Computed values

compound & method & remark & n-SBH [eV] & p-SBH [eV] \\
\hline
CaSi on InAlP$_2$(001) & r²SCAN with HSE06 band edges & this method failed a lab check: a barrier's change between two contacts on one III–V crystal; this method failed a lab check: a barrier's change between two nitrides or other such compounds on Si or Ge & 0.798 & 1.43 \\
P63/mmc Zn(0001) on P21/c La2SiO5(010) & r²SCAN+rVV10 with HSE06 band edges & this method failed a lab check: a barrier's change between two metals on one substrate & 2.45 & 3.80 \\
face-centered cubic Ag(111)/tetragonal Zr$_3$GeO$_8$(001), fit 2 & r²SCAN+rVV10 with HSE06 band edges & this method failed a lab check: a barrier's change between two metals on one substrate & 1.29 & 4.42 \\
Ru on CdTe(001) & r²SCAN with HSE06 band edges & this method failed a lab check: a barrier's change between two contacts on one III–V crystal; this method failed a lab check: a barrier's change between two nitrides or other such compounds on Si or Ge & 0.601 & 0.642 \\
1L SnS/RuO$_2$(110) & r²SCAN+rVV10 with HSE06 band edges & the sheet didn't stay whole; this method failed a lab check: a barrier's change between two contacts, against spectra & 1.19 & 0.948 \\
orthorhombic IrGe(001)/tetragonal ZrO$_2$(001) & r²SCAN+rVV10 with HSE06 band edges & this method failed a lab check: a barrier's change between two metals on one substrate & 1.38 & 4.31 \\
PdCoO$_2$ on InP(100) & r²SCAN with HSE06 band edges & this method failed a lab check: a barrier's change between two contacts on one III–V crystal; this method failed a lab check: a barrier's change between two nitrides or other such compounds on Si or Ge & -0.0834 & 1.42 \\
Ru on In$_2$AsP(110) & r²SCAN with HSE06 band edges & this method failed a lab check: a barrier's change between two contacts on one III–V crystal; this method failed a lab check: a barrier's change between two nitrides or other such compounds on Si or Ge & -0.242 & 0.993 \\
1L antimonene/Ti$_3$C$_2$Cl$_2$ & r²SCAN+rVV10 with HSE06 band edges & this method failed a lab check: a barrier's change between two contacts, against spectra & 1.16 & 0.305 \\
Zr5Si3 on Ga2AsP(001) & r²SCAN with HSE06 band edges & this method failed a lab check: a barrier's change between two contacts on one III–V crystal; this method failed a lab check: a barrier's change between two nitrides or other such compounds on Si or Ge & 0.901 & 0.906 \\
delafossite PtCoO$_2$(0001)/cubic SiC$_2$N$_4$(111) & r²SCAN+rVV10 with HSE06 band edges & this method failed a lab check: a barrier's change between two metals on one substrate & 3.51 & 2.06 \\
1L ZrS$_3$/TaN(110) & r²SCAN+rVV10 with HSE06 band edges & the sheet didn't stay whole; this method failed a lab check: a barrier's change between two contacts, against spectra & -0.426 & 2.45 \\